Within RPBE, O diffusion along the symmetrical [1-10] tilt boundary (Σ = 3, (112) boundary plane) in body-centred cubic Mo (remark: the same calculation in r2SCAN missed its lab check) is found to have an energy of the substitutional O above the most stable state of O there of 1.28 eV and an energy of the interstitial O above the most stable state of O there of 0.00 eV.